Calculated properties

At the PBEsol level, Al8PAs5Sb2 (Pm) shows a calculated largest gap near EF of 0.787 eV and a calculated HOMO-LUMO energy gap ΔEHL of 0.787 eV.